Computed values

r2SCAN+rVV10 run on AuBr2ORb5 (space group No. 63) finished: principal EFG component Vzz at the Au site = -6.97 ×10²¹ V/m², asymmetry parameter η of the Au EFG tensor = 0.19, magnitude of the Au quadrupole coupling constant = 92.1 MHz, highest NQR transition frequency for Au = 46.4 MHz
r2SCAN with HSE06 band edges run on Mg4N4Zr (space group No. 2), Zr self-interstitial, Δμ at the growth limit of lowest defect ΔHf (remark: further charges may be stable) finished: formation energy (charge +4, Fermi level at VBM) = -3.10 eV, formation energy (charge +3, Fermi level at VBM) = -1.52 eV, formation energy (charge +2, Fermi level at VBM) = 0.13 eV, formation energy (charge +1, Fermi level at VBM) = 2.44 eV, formation energy (charge 0, Fermi level at VBM) = 4.82 eV
HSE06 + SOC run on Sb2SeTe2 (space group No. 160) finished: a-axis Seebeck coefficient αa (undoped, T = 600 K) = -13 μV/K, a-axis Seebeck coefficient αa (undoped, T = 900 K) = -16 μV/K
r2SCAN run on amorphous Al0.8Lu0.2O1.5 gate dielectric on 4H-SiC (remark: a learned potential made the glass) finished: insulator mass density ρ = 4.456 g/cm^3, optical permittivity of the dielectric = 2.887
r2SCAN + SOC run on CrGe2Ti2 (space group No. 127) finished: Ti orbital moment for magnetization along the c axis = -0.015 μ_B, Cr orbital moment for magnetization along the c axis = -0.014 μ_B, titanium orbital moment m_orb for S ∥ a = -0.012 μ_B, chromium orbital moment m_orb for S ∥ a = -0.015 μ_B
r2SCAN+rVV10 run on AgFO4Tc (space group No. 2) finished: n-type DOS effective mass = 8.5 m₀, electron effective density of states (Nc) at 300 K = 6.2e+20 per cm³, energy of the next same-spin conduction band above the lowest conduction band = 0.02 eV, effective mass of a hole (m*h) = 5.7 m₀, m*_DOS,h = 5.5 m₀, effective valence band density of states (300 K) = 3.3e+20 per cm³
r2SCAN run on BCuHg2S4 (space group No. 82) finished: principal EFG component Vzz at the B site = -0.042 ×10²¹ V/m²
r2SCAN run on Ag2AuF3 (space group No. 12), gold-197 Mössbauer spectra finished: quadrupole splitting ΔEQ of Au = -2.99 mm/s, principal EFG component Vzz at the Au site = -28.0 ×10²¹ V/m², asymmetry parameter η of the Au EFG tensor = 0.16
r2SCAN run on Ba3IrLu2O9 (space group No. 164), iridium-193 Mössbauer spectra finished: quadrupole splitting ΔEQ of Ir = 0.25 mm/s, principal EFG component Vzz at the Ir site = 1.59 ×10²¹ V/m², asymmetry parameter η of the Ir EFG tensor = 0.37
r2SCAN run on pyrochlore neodymium iridate finished: DOS(EF) = 0.20 per eV per atom
r2SCAN with HSE06 band edges run on monoclinic aluminum niobate, W atom occupying a Nb lattice site, Δμ at the growth limit of lowest defect ΔHf (remark: further charges may be stable) finished: formation energy (charge +1, Fermi level at VBM) = -3.38 eV, formation energy (charge 0, Fermi level at VBM) = 0.82 eV
r2SCAN run on Hf3Co2IrGa3 (space group P-62m) finished: principal EFG component Vzz at the Ir site = 40.8 ×10²¹ V/m², asymmetry parameter η of the Ir EFG tensor = 0.00, magnitude of the Ir quadrupole coupling constant = 805 MHz, highest NQR transition frequency for Ir = 402 MHz
r2SCAN+rVV10 shifted to the HSE06 gap run on C9H9N3O5 (space group No. 2) finished: threshold energy for direct absorption of 10 per micrometer = 4.39 eV
r2SCAN run on La2VPt3Ge4 (space group P-4m2) finished: magnitude of the V quadrupole coupling constant = 0.085 MHz, highest NQR transition frequency for V = 0.018 MHz
r2SCAN run on IrMnZr2 (space group No. 123), iridium-193 Mössbauer spectra finished: quadrupole splitting ΔEQ of Ir = -1.24 mm/s, principal EFG component Vzz at the Ir site = -8.06 ×10²¹ V/m², asymmetry parameter η of the Ir EFG tensor = 0.00
r2SCAN run on gamma-Ca2SiO4 (space group Pnma) finished: mean linear thermal expansivity at 100 K = 2.8 ppm/°C, mean linear thermal expansivity at 200 K = 6.4 ppm/°C, mean linear thermal expansivity at 300 K = 8.0 ppm/°C, mean linear thermal expansivity at 400 K = 8.8 ppm/°C, mean linear thermal expansivity at 500 K = 9.3 ppm/°C, mean linear thermal expansivity at 700 K = 9.7 ppm/°C; vs experiment: Ca2SiO4 (β, P21/c): linear thermal expansion coefficient = 14.4 10⁻⁶/K (mean over a temperature range)
r2SCAN+rVV10 run on Au3SnBi3 (space group R-3) finished: principal EFG component Vzz at the Au site = 13.9 ×10²¹ V/m², asymmetry parameter η of the Au EFG tensor = 0.94, magnitude of the Au quadrupole coupling constant = 184 MHz, highest NQR transition frequency for Au = 105 MHz
r2SCAN+U run on Na6MnF12 (space group P-1) finished: μ_0M_s = 0.047 T
r2SCAN run on Al2As2Ga2O9 (space group No. 55), 300 K finished: four-phonon share of heat-carrying phonon scattering in per cent = 14, percentage of lattice thermal conductivity from wave-like tunnelling = 7
r2SCAN run on CoGd2Ge2 (space group No. 12) finished: dNN(Co–Ge) = 2.40 Å, dNN(Gd–Ge) = 2.94 Å
r2SCAN with HSE06 band edges run on magnesium orthosilicate (space group No. 36), P atom occupying a Si lattice site, Δμ at the growth limit of lowest defect ΔHf finished: formation energy ΔEf with the Fermi level at the center of the bandgap = 1.63 eV
HSE06 run on monoclinic zirconium dioxide, N atom occupying an O lattice site adjacent to a Sr atom occupying a Zr lattice site (remark: N_O–Sr_Zr(+5) may not be converged) finished: metastable (5+/4+) thermodynamic transition level above the valence band edge = 0.67 eV, metastable (5+/4+) thermodynamic transition level below the conduction band edge = 4.62 eV
r2SCAN + SOC run on Hf3Mn2Rh (space group No. 123) finished: MAE/V = -0.50 MJ/m³, MAE = -0.15 meV per magnetic atom
r2SCAN run on As4CdGa4S (space group No. 160) finished: u_rms of Cd along c at 298 K = 0.108 Å, u_rms,⊥c(Cd, 298 K) = 0.127 Å, u_rms of Ga along c at 298 K = 0.097 Å, u_rms,⊥c(Ga, 298 K) = 0.096 Å, u_rms of As along c at 298 K = 0.091 Å, u_rms,⊥c(As, 298 K) = 0.090 Å